DFT-r2SCAN predicts that C (No. 227) (in biaxial tension in (100), equal strains in the plane, free along its normal) has a C–C bond length (most elongated bond, biaxial strain ε = 10%) of 1.636 Å, a C–C bond length (most elongated bond, biaxial strain ε = 12%) of 1.655 Å, a C–C bond length (most elongated bond, biaxial strain ε = 14%) of 1.675 Å, a C–C bond length (most elongated bond, biaxial strain ε = 16%) of 1.695 Å, a C–C bond length (most elongated bond, biaxial strain ε = 18%) of 1.715 Å and a C–C bond length (most elongated bond, biaxial strain ε = 20%) of 1.735 Å.